First-principles data

Interstitial Zn in InAs (charge +2) was studied in HSE, where its smallest eigenvalue of the on-site force-constant matrix of Zn equals 3.1 eV/Å², its on-site force constant of Zn along the intermediate principal axis equals 3.6 eV/Å² and its on-site force constant of Zn along the stiffest direction equals 3.6 eV/Å².